Calculated properties

mTASK predicts that MnNiO₈Se₂ (space group P3̄m1, No. 164) (remark: not the ground state; doubtful) has a harmonic average of the effective mass of holes over crystal directions of 2.140 m₀.

MACE-MPA-0 (machine-learned potential) gives Cd₅O₁₂V₄ (space group C2/c, No. 15) a V/N of 13.1 Å³ per atom.

r²SCANh predicts that Pb3STeSe (space group C2/m) (-1.2% biaxial strain in the (100) plane) has a calculated band gap E_g of 0.96 eV.

SevenNet-l3i5 (machine-learned potential) predicts that CdSnP2 (space group P-4m2) has a G_VRH of 25.08 GPa, a Young's modulus (Voigt–Reuss–Hill average) of 64.94 GPa, a single-crystal elastic constant C11 of 89.47 GPa, a single-crystal elastic constant C12 of 22.57 GPa, a single-crystal elastic constant C13 of 42.79 GPa and a single-crystal elastic constant C33 of 80.09 GPa.

PBEsol+SOC gives SnU (space group R3̄m, No. 166) ([0001] axis strained uniaxially by +0.8%) an electronic DOS in a window of about ±0.2 eV centered on the Fermi energy of 2.366 states/eV per atom, a highest spin moment of any atom of 1.633 μ_B and a magnitude of the largest atomic orbital magnetic moment of 0.796 μ_B.

SevenNet-0 (machine-learned potential) gives Cs2TlAs (space group Amm2) (remark: doubtful: it relaxed to a cell whose proportions differ from the given one's by over 8%) a ΔH_f of -0.39 eV/atom.

DFT (LDA) predicts that AgF₆GaSn (space group P3, No. 143) (under biaxial strain of +1.5% in the (0001) plane, other dimensions fixed) has a calculated E_g (direct) of 3.612 eV.

MGGAC predicts that Au₂KPSe₄ (space group I222, No. 23) has an effective mass of electrons of 0.86 m₀.